DFT results

InAl3P3Sb(11-20) slab (#160), 10.1 Å slab
functional: DFT (r2SCAN)
theoretical minimum vertical band gap: 1.202 eV